Simulation summary

(101)-oriented orthorhombic La₃CTe surface in No. 62 by PBEsol → surface energy per unit area 0.62 J/m^2
(110)-oriented tetragonal ZrNi₄As₂ surface in No. 136, spin-unpolarized by LDA → surface energy per unit area 1.93 J/m^2
(100)-oriented orthorhombic Ga₂SiSe surface in No. 33 by r2SCAN → surface energy per unit area 0.65 J/m^2
KHf2As3 in P-3m1, (01-13) surface by r2SCAN+rVV10 → surface energy per unit area 0.77 J/m^2
(100)-oriented cubic ZrCuSb surface in No. 216 by r2SCAN → surface energy per unit area 0.44 J/m^2
(101)-oriented tetragonal CuMgZnAlS₄ surface in No. 82 by r2SCAN → surface energy per unit area 0.65 J/m^2
Ta2FeOsAl2 in C2/m, (31-1) surface by r2SCAN → surface energy per unit area 2.58 J/m^2
(132)-oriented tetragonal Ti₄Ni₅Sb₅ surface in No. 82, spin-unpolarized by r2SCAN → surface energy per unit area 1.52 J/m^2
(0001)-oriented hexagonal WReBe₃Si surface in No. 186 by r2SCAN → surface energy per unit area 1.83 J/m^2
Cr2VBO6 in P-1, (101) surface by r2SCAN → surface energy per unit area 1.88 J/m^2
(01-13)-oriented trigonal Ca₄Mg₂Sb₂S₃ surface in No. 164 by r2SCAN+rVV10 → surface energy per unit area 0.50 J/m^2
(10-1)-oriented monoclinic Zr₆C₅O surface in No. 12 by r2SCAN → surface energy per unit area 1.65 J/m^2
(0001)-oriented hexagonal Hf₃Al₃C₅ surface in No. 194 by r2SCAN → surface energy per unit area 1.78 J/m^2
(0001)-oriented hexagonal TmV₁₇B₃₆ surface in No. 191 by r2SCAN → surface energy per unit area 3.15 J/m^2
(101)-oriented orthorhombic BaAl₄S₇ surface in No. 31 by r2SCAN → surface energy per unit area 0.54 J/m^2
(111)-oriented cubic OsTeS surface in No. 198 by r2SCAN (remark: may be polar) → surface energy per unit area 1.37 J/m^2
pure-silica zeolite A (SiO₂), (111) face by r2SCAN → surface energy per unit area 0.67 J/m^2; vs lab value: SiO2 (amorphous): mean surface energy = 0.259 J/m² (296 K, heat of solution)
Bi3B4Br5 in R3, (3-2-15) surface by r2SCAN+rVV10 (remark: perhaps lowered by a distortion) → surface energy per unit area 0.26 J/m^2
KGa3O5 in P212121, (101) surface by r2SCAN → surface energy per unit area 0.90 J/m^2
(114)-oriented tetragonal Pt₅Cu surface in No. 139 by r2SCAN → surface energy per unit area 1.79 J/m^2
(331)-oriented cubic Mn₂In₂O₇ surface in No. 227 by r2SCAN (remark: may be polar) → surface energy per unit area 1.59 J/m^2
(10-11)-oriented rhombohedral KGdN₂H₂ surface in No. 166 by r2SCAN → surface energy per unit area 0.33 J/m^2
Zr3Ti3Mo4Te3Se7S10 in P3, (0001) surface by r2SCAN → surface energy per unit area 0.03 J/m^2
(110)-oriented tetragonal BaPrAlTiO₆ surface in No. 99 by r2SCAN → surface energy per unit area 1.31 J/m^2
(010)-oriented monoclinic TlMg₇RhSn₁₅O₄₀ surface in No. 6 by r2SCAN (remark: may be polar) → surface energy per unit area 0.99 J/m^2
(111)-oriented orthorhombic Nd₂NiSn surface in No. 63, spin-unpolarized by PBEsol → surface energy per unit area 0.95 J/m^2
TbYSb2 in P-3m1, (01-11) surface by r2SCAN+rVV10 → surface energy per unit area 1.14 J/m^2
Eu4WO7 in P21, (100) surface by r2SCAN (remark: perhaps lowered by a distortion) → surface energy per unit area 0.88 J/m^2
LuThSi2 in C2/c, (110) surface by r2SCAN → surface energy per unit area 1.13 J/m^2
BaLa2O4 in Fd-3m, (211) surface by r2SCAN (remark: may be polar) → surface energy per unit area 0.92 J/m^2
(001)-oriented tetragonal ZnAl₂GeAs₄ surface in No. 111 by r2SCAN → surface energy per unit area 0.92 J/m^2
TbCu2Si2 in I4/mmm, (103) surface by r2SCAN → surface energy per unit area 1.44 J/m^2